Simulation summary

The band of the antisymmetric deformation of SiH3 bonded to C (the lower in wavenumber of 2 such; one mode per cell) at the reacting site after the step SiH4(g) → SiH3* + H* (at two bonded surface atoms (bare Si and bare C)) on otherwise H-terminated 4H-SiC(11-20) (1.1 nm² per periodic cell) was studied in rev-vdW-DF2 (remark: not checked against measurements; the product may have lower forms), where its IR intensity per cell from the dynamic dipole normal to the surface equals 11 km/mol.

The band of the Ge-H stretch of GeH bonded to Ge and two Si (one mode per cell) at the reacting site before the step Si-H* + Hf(NMe2)4 → Si-Hf(NMe2)3* + HNMe2 on H-terminated Si0.5Ge0.5(100)-(2×1) (one H per dimer atom) (1.2 nm² per periodic cell) was studied in r2SCAN+rVV10 (remark: not checked against measurements; this method's intensities are noisy on Si and Ge, and weak ones by twofold or more; one random arrangement of the alloy), where its IR intensity per cell from the dynamic dipole normal to the surface equals 36 km/mol.

Within rev-vdW-DF2, the band of the bend of OH bonded to two Al (the 3rd highest in wavenumber of 3 such; one mode per cell) at the reacting site after the step O-H* + MoF6 → O-MoF5* + HF on hydroxylated α-Al2O3(0001) (15.3 bridging OH/nm²) (1.4 nm² per periodic cell) (remark: not checked against measurements; the product may have lower forms) is found to have an IR intensity per cell from the dynamic dipole normal to the surface of 5.9 km/mol.

Within rev-vdW-DF2, the band of the O-H stretch of OH bonded to Si (one mode per cell) at the reacting site before the step O-H* + SiMe3(OEt) → O-SiMe3* + EtOH on amorphous SiO2 with 4.1 OH per nm² (1.5 nm² cell) (remark: not checked against measurements; one small patch, and a learned potential made the glass) is found to have an IR intensity per cell from the dynamic dipole normal to the surface of 3.7 km/mol.

The band of the antisymmetric deformation of CH3 bonded to Si (4 modes per cell) at the reacting site after the step O-H* + SiMe2(NMe2)2 → O-SiMe2(NMe2)* + HNMe2 on hydroxylated (-111)-oriented monoclinic HfO2 surface with 2.3 × 10¹⁴ terminal and 2.3 × 10¹⁴ bridging OH per cm² (1.3 nm² per periodic cell) was studied in rev-vdW-DF2 (remark: not checked against measurements; the product may have lower forms), where its IR intensity per cell from the dynamic dipole normal to the surface equals 1.9 km/mol.

Within rev-vdW-DF2, the band of the Ge-H stretch of GeH bonded to three Si (one mode per cell) at the reacting site after the step GeH4(g) → GeH3* + H* (at neighbouring atoms of two dimers in one row (bare Ge and bare Ge)) on clean Si(001)-2×1 (2.4 nm² cell) (remark: not checked against measurements; the product may have lower forms) is found to have an IR intensity per cell from the dynamic dipole normal to the surface of 17 km/mol.

Within PBEsol, the band of the wag of NH2 bonded to two Si (one mode per cell) at the reacting site after the step N-MoF5* + N2H4 → N-MoF4(NHNH2)* + HF (earlier: MoF6 binds at N-H and loses F as HF; one surface proton had also moved) on β-Si3N4(0001) with 6.0 NH2 and 6.0 NH per nm² (1.5 nm² cell) (remark: not checked against measurements; the product may have lower forms) is found to have an IR intensity per cell from the dynamic dipole normal to the surface of 11 km/mol.

The band of the rock of CH2 bonded to C and N (mixed with the rock of CH3 bonded to C; rock of CH3 bonded to N; the higher in wavenumber of 2 such; 2 modes per cell) at the reacting site after the step O-H* + Hf(NEtMe)4 → O-Hf(NEtMe)3* + HNEtMe on Ge(100)-(2×1) with coadsorbed OH and H (one pair per dimer, all OH along one edge of the dimer row) (1.3 nm² per periodic cell) was studied in r2SCAN+rVV10 (remark: not checked against measurements; this method's intensities are noisy on Si and Ge, and weak ones by twofold or more; the product may have lower forms), where its IR intensity per cell from the dynamic dipole normal to the surface equals 8.6 km/mol.

Within rev-vdW-DF2, the band of the bend of NH bonded to three Al (the higher in wavenumber of 2 such; 2 modes per cell) at the reacting site before the step N-H* + HfCl4 → N-HfCl3* + HCl on AlN(10-10) with NH2 and H coadsorbed one per site on all first-layer Al and N atoms respectively (0.9 nm² per periodic cell) (remark: not checked against measurements) is found to have an IR intensity per cell from the dynamic dipole normal to the surface of 0.1 km/mol.

The band of the wag of H bonded to two Ga (mixed with the bend of GaH bonded to three N; one mode per cell) at the reacting site after the step H2(g) → H* + H* (at an adatom and the nearest rest atom (bare Ga and bare Ga)) on clean GaN(0001)-2×2 with Ga adatoms (1.0 nm² cell) was studied in rev-vdW-DF2 (remark: not checked against measurements; the product may have lower forms; less sure, as it couples to atoms that were held), where its IR intensity per cell from the dynamic dipole normal to the surface equals 0.0 km/mol.

The band of the Ta-O stretch of OH bonded to Ta (the higher in wavenumber of 2 such; 3 modes per cell) on amorphous Ta2O5 surface carrying 4.7 × 10¹⁴ OH/cm² (1.3 nm² per periodic cell) was studied in rev-vdW-DF2 (remark: not checked against measurements; one small patch, and a learned potential made the glass), where its IR intensity per cell from the dynamic dipole normal to the surface equals 120 km/mol.